Within rev-vdW-DF2, AsSCl (P3m1) (fixed SbSCl cell) (remark: without LO-TO splitting) is found to have a highest-frequency Γ mode without LO–TO splitting of 273 cm-1.